compound	symmetry	method	V/N [A^3/atom]
ordered PtS0.5Te0.5Se	No. 156	PBE+D3(BJ)	20.0